Simulation summary

At the DFT-PBEsol level, Zr2AlN [P63/mmc] shows an atomic volume of 16 Å^3/atom.

As measured, PbS (Fm-3m) has an ionisation energy of 5 eV (photoemission threshold). At the hybrid DFT (HSE06) level, the (110) surface of galena (PbS) [Fm-3m] (10.6 Å film) shows an ionization potential of 4.7 eV.

According to DFT-PBE, the (001) surface of Ni [Fm-3m] (3.5 Å film) has an electronic density of states near the Fermi level (within about 0.2 eV) of 1.658 states/eV per atom, a spin polarization near EF of -78.46 % and a largest atomic spin magnetic moment of 0.756 Bohr magnetons.

According to DFT-PBEsol, PdP₂ [C2/c] has an a-axis length of 6.780 angstrom, a b-axis lattice constant of 5.850 angstrom, a c-axis lattice parameter of 5.860 angstrom and a β (conventional cell) of 122.0 deg.